* amorphous InGaZnO4 (cooled at 3 K/ps), O atom (bonded to 1 In, 1 Ga and 1 Zn at 1.83 to 2.06 Å), defect-free, quenched sample 5: HSE06 on r2SCAN geometries (remark: such values missed their lab check; a learned potential made the glass) ¹⁷O quadrupolar coupling constant C_Q 5.29 MHz